Computed values

1. glassy InGaZnO4, O atom (bonded to 1 In, 1 Ga and 1 Zn at 1.86 to 2.09 Å), defect-free, quenched sample 1: r²SCAN (remark: such values missed their lab check; a learned potential made the glass) ¹⁷O quadrupole coupling constant (C_Q) 4.49 MHz, EFG asymmetry parameter η 0.59
2. Pt5TlAs [P4/mmm], r2SCAN structure: LAK + Boltzmann transport with a constant mean free path (remark: the same calculation in r2SCAN missed its lab check; a component's sign depends on the scattering that is assumed) ordinary RH (B ∥ a, B → 0, 295 K) -4.94 ×10⁻¹⁰ m³/C, low-field ordinary RH (295 K, H ∥ c) 24.6 ×10⁻¹⁰ m³/C, direction-averaged ordinary low-field Hall coefficient RH at 295 K (negative for electrons) 4.92 ×10⁻¹⁰ m³/C
3. α-Al2O3 [R-3c], point defect F_i, in the lowest form on its migration path: DD-r²SCAN (remark: a rival form or path lies close; not checked against measurements) minimum principal component of the elastic dipole tensor, charge state +1, Fermi level at the valence band maximum (positive for expansion) 14.1 eV, intermediate principal component of the defect elastic dipole in charge state +1, Fermi energy at the valence-band maximum, positive for a defect that expands the host 22.4 eV, maximum principal elastic dipole, charge +1, EF − E_VBM = 0 (positive for expansion) 24.0 eV
4. a 5-layer stack of WSe2 in AbA BcB AbA CaC AcA stacking, sites lettered from the bottom, anions in capitals: HSE06 on r²SCAN+rVV10 geometries (remark: not checked against measurements) conduction band edge at a fraction 0.53 of the path from Γ to K with respect to the vacuum level above the slab -3.572 eV, contribution of layer 1 from the bottom to the conduction band minimum 3 %, contribution of layer 2 from the bottom to the conduction band minimum 9 %, contribution of layer 3 from the bottom to the conduction band minimum 24 %, contribution of layer 4 from the bottom to the conduction band minimum 41 %, contribution of layer 5 from the bottom to the conduction band minimum 22 %